Calculated properties

[DFT (PBEsol)] WTe2, two-dimensional crystal, uniaxial ΔL/L_0 = +0.8% along the in-plane direction orthogonal to a shortest lattice vector: computed electronic band gap = 1.18 eV
[DFT (PBE)] TaVS5 (space group P2/m), at 4 GPa: electronic density of states near the Fermi level (within about 0.4 eV) = 0.468 states/eV per atom